According to harmonic transition-state theory on r²SCAN+rVV10//rev-vdW-DF2, the reaction Cu(acac)2* → Cu(CH3C(O)CHC(CH2)O)(acac)* + H* on Al-terminated θ-CuAl2(001) precovered with 1.6 acac per nm² (1.83 nm² cell, acac: acetylacetonate) (remark: the same calculation in rev-vdW-DF2 missed its lab check on clean surfaces' barriers; the surface itself rearranges; the layer rearranges into a higher form than its reference, and a lower one may exist; may be too fast, as any rise to the separated fragments isn't counted) has a log10 of the reactive sticking probability at 300 °C, assuming no blocking by the layer of 0.0.
According to HSE06 on r²SCAN geometries, a Ga atom (neighbours O at 1.80, 1.89, 1.90 and 1.91 Å; nearest metal Ga at 2.89 Å; 2.92 Å from the defect) at interstitial H (charge 0; as unbonded H; nearest metals Ga at 2.6 Å, Ga at 2.9 Å, Ga at 2.9 Å, Ga at 2.9 Å and Ga at 3.0 Å) in amorphous-phase Ga2O3 (remark: a learned potential made the glass; the structure isn't a minimum in HSE06; this form is never the stable one in HSE06) has a s-like net spin within the atom's PAW radius of -0.001 electrons, a p contribution to the atom's net spin in its projector augmented-wave (PAW) sphere of -0.001 electrons and a local d spin magnetization in the PAW sphere of 0.000 electrons.
According to r²SCAN+rVV10, a surface O atom (bonded to Si, and to Al of the adsorbate; level with the adsorbate-free surface's top heavy atom; one of 2 alike) beside the adsorbed product of the step O-H* + O-AlEt2* → (O)2AlEt* + C2H6 (earlier: AlEt3 monomer binds at O-H and loses Et as C2H6) on a-SiO2 functionalized with OH at 4.1 groups/nm² (areal coverage of 0.69 per square nanometer) (remark: one small patch, and a learned potential made the glass; the surface is metastable, as it has a lower form; the product may have lower forms) has a d(O–Si) of 1.59 Å and an O(surface)-Al(adsorbate) bond distance of 1.69 Å.
At the rev-vdW-DF2 level, dissociation of adsorbed cyclo[C(CH2CH3)CH2CH2CH2CH] into cyclo[C(CH2CH3)CH2CH2CHCH]* and H* on Ru(0001) (remark: not checked against measurements) shows a reaction energy at infinite separation of the adsorbed species of -0.47 eV.
According to DFT (r2SCAN), an O atom (bonded to 2 In, 1 Ga and 1 Zn; 3.91 Å from the defect) at an O vacancy holding one H (charge -1; as H on metal; the missing O was bonded to 2 Ga and 2 Zn; nearest metals Ga at 1.8 Å, Zn at 2.5 Å, Ga at 2.9 Å, In at 3.3 Å and Zn at 3.5 Å) in a-InGaZnO4 (low density, 5.24 g/cc) (remark: not checked against measurements; a learned potential made the glass; it may ionize in a larger cell; metals trap two of the electrons, and in HSE06 such forms are almost never as stable as charge +1; includes a lasting rearrangement of the glass; without the cell's charged background, about 0.2 eV higher per unit of positive charge; with the core hole its sign may differ) has an initial-state ΔBE(O 1s) vs. the O mean in the defect-free film of 0.61 eV and an initial-state oxygen 1s core-electron binding energy minus that of the same atom without the defect of -0.18 eV.
According to RPBE//rev-vdW-DF2, the reaction Mo(NH2)F* → Mo(NH)F* + H* on Mo/N-terminated β-Mo2N(001) (remark: the program warned about an electronic state) has an activation energy from the adsorbed reactant of 1.17 eV.
According to B2GP-PLYP-D3(BJ)//ωB97X-D3(BJ), gaseous Ti(NH2)4 (name: tetraamidotitanium) (remark: not checked against measurements) has an adiabatic ionization energy (AIE) of 8.03 eV, an EA_ad of 0.08 eV and an anion vertical detachment energy of 0.60 eV.
At the hybrid DFT (HSE06) level, Cr on Al's site in GaAl7N8 in Cm (an ordered alloy, on the 4b site with 4 N neighbours at a mean 1.89 Å) shows a d_min(Cr–N), q = +2 of 1.79 Å, an off-center distance of the Cr dopant, charge state +2 of 0.01 Å, a d_min(Cr–N), q = +1 of 1.85 Å, an off-center distance of the Cr dopant, charge state +1 of 0.03 Å, a d_min(Cr–N), q = 0 of 1.94 Å and an off-center distance of the Cr dopant, charge state 0 of 0.05 Å.
According to rev-vdW-DF2, the band of the Al-N stretch of NH2 bonded to Al (mixed with the motion of the slab's own bonds; one mode per cell) at the reacting site after the step N-H* + SiMe3(NMe2) → N-SiMe3* + HNMe2 on (10-10) face of AlN whose topmost Al atoms each carry one NH2 and whose topmost N atoms each carry one H (simulation cell of 0.9 nm²) (remark: the product may have lower forms) has a wave number (harmonic) of 705 cm-1.
According to TASK on r²SCAN geometries, SiC (polytype 3C, space group F-43m, dopant In, C-site dopant occupancy 3.7%, concentration 1.8×10²¹ cm⁻³) (periodic neutral impurities, r2SCAN lattice of the undoped host, spin-orbit coupling neglected) (remark: not checked against measurements; one dopant per cell can't show mixed charge states) has a number of free charge carriers in the host bands per impurity atom of 0.00.
At the r²SCAN+rVV10 level, the reaction O-H* + O-AlCl2* → (O)2AlCl* + HCl (later ligand exchange; following O-H* + AlCl3 → O-AlCl2* + HCl; the grafted Al is bonded to one O and one OH of the surface) on Si(100)-(2×1):OH,H with one OH and one H per dimer and the OH groups aligned along one side of the row (surface supercell of 1.18 nm²) shows a R(H-Cl) in the transition-state geometry, new bond of 1.33 Å, a transition-state interatomic distance of the O–H bond broken in the reaction of 1.81 Å, a transition-state interatomic distance of the Al–Cl bond broken in the reaction of 2.45 Å and a lower bound on the magnitude of the imaginary frequency at the transition state of 172 cm-1.
At the hybrid DFT (HSE06) level, interstitial C in 3C-SiC in F-43m (3C polytype, charge 0, spin 1, about D2d symmetry, nucleus: Si with 4 C at 1.85 to 1.89 Å, 4.37 Å from the atom with the most spin, mean of 8 alike) (remark: the isotropic part lacks core polarization) shows a ²⁹Si HFC A_xx (principal value of smallest magnitude) of -6.70 MHz, an intermediate-magnitude principal value of the ²⁹Si hyperfine tensor of -6.76 MHz and a ²⁹Si A-tensor eigenvalue of greatest magnitude of -8.98 MHz.
According to rev-vdW-DF2//r²SCAN+rVV10, GeCl4 adsorbed on bare α-Al2O3(0001) (coverage 0.73 per nm², intact) (remark: not checked against measurements; at best metastable, as a reacted form is lower in r2SCAN+rVV10) has an adsorbate binding energy E_b (more negative = stronger binding) of -0.66 eV.
At the ωB97M-V//PBE0-D3(BJ) level, the gas-phase reaction TiF2(OH)2 → TiF(OH)2 + F shows a BDE at 298 K of 545.2 kJ/mol, a G(products) − G(reactants) at 298 K and 1 bar of 505 kJ/mol, a G(products) − G(reactants) at 500 K and 1 bar of 478 kJ/mol and a G(products) − G(reactants) at 700 K and 1 bar of 451 kJ/mol.
According to RPBE, S substituting for Ni at the coincidence interface of Pnma NiSi(010) with Ta-terminated WC-type TaN(0001) (one solute per 1.42 nm² of interface, lattice-matched at 5:19 surface cells with a 7.4° twist, mismatch strain of 3.5% and -3% taken up by TaN) (remark: the same calculation in r2SCAN missed its lab check; an idealized interface, with no sites tried inside the TaN; the conductor would break within itself first) has a Rice-Wang change in cleavage work per impurity atom (negative when embrittling), impurity left on the TaN side of the cleaved interface of -3.54 eV.
At the r²SCAN-D4//ωB97X-D3(BJ) level, the reactant complex of the gas-phase reaction Mo(cyclo[CH2CHCHCHCHCHCH])(CO)2 + SiF(OH)(OSiH3)2 → MoH(cyclo[CH2CHCHCHCHCHCH])(OSiF(OSiH3)2)(CO)2 (singlet; second reactant: a molecular model of a silanol beside a fluoride; surface modeled: silica) (remark: not checked against measurements) shows a relative enthalpy at 298 K (vs. separated reactants) of -92.9 kJ/mol.
According to DFT (PBEsol), polar orthorhombic (Pca21) ZrO2 with Ni on 3.12% of the cation sites and compensating vacancies on 1.56% of the O sites (cell and ions relaxed to zero stress, single Zr31NiO63 SQS cell, single-domain state, 1 along the long axis, 3 along P measured from the fluorite phase) (remark: not checked against measurements) has a piezoelectric constant e33 of -1.36 C/m2, a piezoelectric constant e31 of -1.35 C/m2, a piezoelectric constant e32 of -1.62 C/m2, a piezoelectric constant e15 of -0.22 C/m2 and a piezoelectric constant e24 of 0.74 C/m2.
According to r²SCAN+rVV10 with HSE06 band edges + a hydrogenic model with r²SCAN's band mass, P on O's site in α-SnO in P4/nmm (in the growth that favours it most, with chemical potentials relative to the elements of -1.46 eV for P and -2.93 eV for O) (remark: an unsure finite-size correction; not converged with the cell's size; not checked against measurements) has a formation energy E_f of the defect with charge 0 for a Fermi level at the top of the valence band of 3.58 eV.
At the r²SCAN on r²SCAN+rVV10 geometries level, a surface F atom (bonded to 2 Hf; 0.4 Å below the adsorbate-free surface's top heavy atom; one of 2 alike) beside intact adsorbed SiMe3Cl on fluorinated monoclinic HfO2(-111), with 18.3 F per nm² (coverage 0.76 per nm²) (remark: the surface is metastable, as it has a lower form; a bond of the surface opens) shows an atoms-in-molecules (AIM) charge on F in the ground state of -0.72 e, a Bader charge on core-ionised F, counting the hole's positive charge of 0.00 e and a difference between the highest and lowest initial-state F 1s shifts of like atoms of 0.27 eV.
At the DD-PBE0 level, N_O in amorphous In-Ga oxide (In:Ga = 1:2) (O site originally coordinated by three Ga atoms at 1.87, 1.88 and 2.04 Å) (remark: a learned potential made the glass; not checked against measurements, and a related check on crystals missed; a single hole may be bound too weakly; one site in one model) shows a U_eff of -0.01 eV.
At the optB88-vdW//rev-vdW-DF2 level, the SiI3CH3* fragmentation step giving CH3* + SiI3* on an Cu(111) slab (remark: not checked against measurements) shows a reaction energy at infinite separation of the adsorbed species of 0.03 eV.
According to r²SCAN with half a core hole, an O atom (neighbours In at 2.04 Å (which has 4 O), In at 2.09 Å (5 O), In at 2.14 Å (4 O)) in amorphous In2O3 (defect-free, quenched sample 3, 1 eV broadening, energy scale calibrated to ZnO's measured peak) (remark: such values missed their lab check; a learned potential made the glass) has an oxygen K-edge XAS onset (0.25 Mb cross-section threshold) of 530.98 eV, an O K-edge XAS centroid (528–548 eV) of 538.08 eV, an energy of the 1st of 5 peaks in the oxygen K-edge X-ray absorption spectrum of 532.6 eV, an O K-edge XAS peak position (peak 2 of 5) of 535.3 eV, an O K-edge absorption peak energy (3rd of 5 peaks) of 536.6 eV and an energy position of peak 4 of 5 in the O K-edge X-ray absorption near-edge structure of 538.8 eV.
According to scalar-relativistic r²SCAN, a two-atom system of uncharged Ga and Lu in free space (pair energy minus the sum of the isolated-atom energies, lowest state found) (remark: not checked against measurements) has an interaction potential at an internuclear distance of 1.4 Å of 28.43 eV, an interaction potential at an internuclear distance of 1.5 Å of 18.86 eV, an interaction potential at an internuclear distance of 1.6 Å of 12.44 eV, an interaction potential at an internuclear distance of 1.8 Å of 5.172 eV, an interaction potential at an internuclear distance of 2 Å of 1.490 eV and an interaction potential at an internuclear distance of 2.2 Å of -0.508 eV.
According to detailed balance with unit sticking on r²SCAN+rVV10//rev-vdW-DF2, SiCl3OCH(CH3)2(ads) on TiSi2(021) (C49 structure, Si termination, a < c < b) (remark: the same calculation in rev-vdW-DF2 missed its lab check on binding energies) has a log10 of the desorption rate constant in s⁻¹ at 200 °C of 11.8, a log10 of the desorption rate constant in s⁻¹ at 300 °C of 12.7 and a log10 of the desorption rate constant in s⁻¹ at 400 °C of 13.2.
According to PBE0-D3(BJ)//ωB97X-D3(BJ), the reactant complex of the gas-phase silylation NbF5 + SiH2Cl2 → Nb(SiHCl2)F4 + HF (singlet) (remark: not checked against measurements) has a relative enthalpy at 298 K (vs. separated reactants) of -19.4 kJ/mol.
According to PBE0-D3(BJ)//ωB97X-D3(BJ), gaseous Ru(allyl) (name: (allyl)ruthenium) (remark: not checked against measurements; a ground state's spin is unsure; lacks the spin-orbit correction; not a one-electron transition, so may not be a spectrum's first strong band) has an anion vertical detachment energy of 0.37 eV.
According to ωB97M-V/SMD//B3LYP-D4, the Si(NHSiH3)(NH2)2-NH2 + H3O⁺ acid hydrolysis reaction in water (Si–N cleavage, silicon nitride cluster model) (1 M etchant, 3 more waters treated explicitly, associative channel, distinct from the lowest-lying path found) (remark: this method missed its lab check; ωB97M-V's Si-N barriers are far below those from measured etch rates) has an activation free energy at 25 °C (largest rise from the reactants or any earlier minimum) of 33.4 kJ/mol.
According to PBE0-D3(BJ) on r²SCAN+rVV10 geometries, the reaction P-O + H2 → P-H + H-O of one molecule with one P-O bond in phosphosilicate glass (PSG) with P:Si = 1:8 (Si32P4O74 model) (single site picked for low TS energy, d(P–O) = 1.58 Å, attacked P coordination 4 O, leaving O coordination 1 P + 1 Si, ∠P–O–Si = 143°) (remark: not checked against measurements; the glass is a bond-switching model) has an energy of the molecular precursor state relative to the gas-phase molecule plus the empty glass of -0.03 eV.
At the CCSD(T)//ωB97X-D3(BJ) level, the gas-phase ion-pair formation e⁻ + InMe(OH)2 → InMe(OH)⁺ + OH⁻ + e⁻ (remark: not checked against measurements) shows a thermochemical threshold at 0 K of 8.72 eV.
At the DFT-LDA level, the α-PbO2 phase of TiO2 with 1 zirconium in place of titanium per 8 formula units (at zero stress) (remark: the same calculation in r2SCAN+rVV10 missed its lab check; these methods wrongly put other TiO2 phases below rutile; the α-PbO2-type cell's phonons weren't tested) shows a ΔE_tot w.r.t. the rutile-type phase of -49.3 meV per formula unit.
At the PBEsol ΔSCF on r²SCAN geometries level, a substitutional S dopant (S_C) in carbon in Fd-3m, No. 227 (charge 0, atom: S with 4 C at 1.71 to 1.74 Å, part of the defect) (remark: such values missed their lab check, which had only other elements) shows a S 2p core-level shift with respect to S_C in the +2 charge state of -4.91 eV.
According to ωB97X-D3(BJ), gaseous PdMe⁻ (singlet, anion of: methylpalladium) has a charge on the Pd atom from Hirshfeld population analysis (HPA) of -0.33 e and a Hirshfeld charge of the methyl ligand of -0.67 e.